[GGA-PBEsol] tetragonal ordered Cd0.25Hg0.25Zn0.5Se (space group P-42m, #111): lattice parameter a = 5.835 Å, c-axis length = 5.934 Å
[r²SCAN+D3(BJ)-ATM] orthorhombic CaTi2O4 (space group Cmcm, #63), Sc dopant on a Ca site, on 1 of 6 sublattice sites: mean density of states in a window of roughly ±0.4 eV centred on EF = 0.444 states/eV per atom